Simulation summary

formula  space group  system  theory  result
Mg₄CsPAs₂  P4/mmm, No. 123  -  PBEsol  elastic stiffness constant C13 10.92 GPa; elastic stiffness constant C33 41.39 GPa; elastic stiffness constant C44 12.45 GPa; Poisson's ratio (Hill) 0.216; polycrystalline longitudinal sound velocity 4.152 km s⁻¹; transverse elastic wave velocity in the polycrystal 2.498 km s⁻¹
ZrFe4Al8  I4/mmm  at 5 GPa  r2SCAN  elastic stiffness constant C13 58.57 GPa; elastic stiffness constant C33 350.3 GPa; elastic stiffness constant C44 83.01 GPa; largest on-site spin moment 1.793 μB; Poisson's ratio (Hill) 0.217; polycrystalline longitudinal sound velocity 7.684 km s⁻¹
Ni₁₂CoFe₃  P4/mmm, No. 123  -  PBEsol  elastic stiffness constant C13 181.7 GPa; elastic stiffness constant C33 322.8 GPa; elastic stiffness constant C44 153.9 GPa; largest on-site spin moment 2.863 μB; Poisson's ratio (Hill) 0.289; polycrystalline longitudinal sound velocity 6.442 km s⁻¹
Bi₂Sr₃Se₄Te₂  R3̄m, No. 166  -  rVV10  elastic stiffness constant C13 26.06 GPa; elastic stiffness constant C33 51.64 GPa; elastic stiffness constant C44 27.50 GPa; Poisson's ratio (Hill) 0.253